According to DFT (LDA), a Mn_Sn center in A15 Ta₃Sn (1 in 8) (remark: doubtful: it includes the strain energy of another functional's geometry) has a substitutional energy of 0.50 eV.
At the r²SCAN+rVV10 level, a Pd_B center (site 2 of 4) in B₃Si [#74] (1 in 24) shows a substitutional energy of 4.21 eV.
According to DFT-r2SCAN, Ag substituting for Ni (next to 3 Al, 1 Cu, 3 Ni and 4 Ti) in Ti2Ni3CuAl2 [P3m1] (1 in 12) has a substitutional energy of 1.56 eV.
At the DFT-r2SCAN level, a Zn_Al center (site 1 of 7) in MoAl₄ [#8] (1 in 24) shows a substitutional energy of 0.99 eV.
According to DFT-PBEsol, an O_F center (site 1 of 2) in Ba₂CdSe₂F₂ [#115] (1 in 8) has a substitutional energy of 3.17 eV.
According to DFT-r2SCAN, a Se_Al center in ZnAl₂O₄ spinel (1 in 16) has a substitutional energy of 10.89 eV.
At the PET-MAD-S 1.6 (machine-learned potential) level, an Al_Ga center (8-fold site) in Y₂Pt₄NiGa₃ [#21] (1 in 9) shows a substitutional energy of -0.45 eV.
According to SevenNet-0 (machine-learned potential), a Sr_V center in L12 VPd₃ (1 in 8) has a substitutional energy of -0.61 eV.